Calculated properties

[PET-OMAD-S (machine-learned potential)] In3Al4Sb7 [R3m]: second-order elastic constant C44 = 21.57 GPa, ν_VRH = 0.273, Vickers hardness H_V from an empirical formula = 3.688 GPa, longitudinal wave velocity of the polycrystalline aggregate = 3.978 km s⁻¹, transverse elastic wave velocity in the polycrystal = 2.224 km s⁻¹, θ_D^el = 233.8 K
[DFT-PBEsol] CaLaPdGa [F-43m]: second-order elastic constant C44 = 27.04 GPa, ν_VRH = 0.362, longitudinal wave velocity of the polycrystalline aggregate = 3.707 km s⁻¹, transverse elastic wave velocity in the polycrystal = 1.724 km s⁻¹, θ_D^el = 201.8 K
[PET-OMAD-S (machine-learned potential)] otavite (CdCO3) [R-3c]: second-order elastic constant C44 = 35.93 GPa, ν_VRH = 0.340, longitudinal wave velocity of the polycrystalline aggregate = 5.440 km s⁻¹, transverse elastic wave velocity in the polycrystal = 2.676 km s⁻¹, θ_D^el = 397.1 K
[MACE-MPA-0 (machine-learned potential)] Al4N3P [I-42m]: second-order elastic constant C44 = 115.2 GPa, ν_VRH = 0.286, Vickers hardness H_V from an empirical formula = 11.65 GPa, longitudinal wave velocity of the polycrystalline aggregate = 9.338 km s⁻¹, transverse elastic wave velocity in the polycrystal = 5.109 km s⁻¹, θ_D^el = 726.9 K
[MACE-MPA-0 (machine-learned potential)] NbZn2 [P6/mmm]: second-order elastic constant C44 = 82.20 GPa, ν_VRH = 0.276, longitudinal wave velocity of the polycrystalline aggregate = 5.325 km s⁻¹, transverse elastic wave velocity in the polycrystal = 2.963 km s⁻¹, θ_D^el = 396.1 K
[PET-OMat-S (machine-learned potential)] Pb4CdSTe4 [R3m]: second-order elastic constant C44 = 10.78 GPa, ν_VRH = 0.409, longitudinal wave velocity of the polycrystalline aggregate = 2.500 km s⁻¹, transverse elastic wave velocity in the polycrystal = 0.980 km s⁻¹, θ_D^el = 103.8 K
[DFT-HSE06] ScAgCuSn [F-43m]: second-order elastic constant C44 = 52.95 GPa, ν_VRH = 0.367
[PET-OMat-S (machine-learned potential)] ZrPtNiGa [P-6m2]: second-order elastic constant C44 = 52.47 GPa, ν_VRH = 0.343, longitudinal wave velocity of the polycrystalline aggregate = 4.682 km s⁻¹, transverse elastic wave velocity in the polycrystal = 2.290 km s⁻¹, θ_D^el = 302.4 K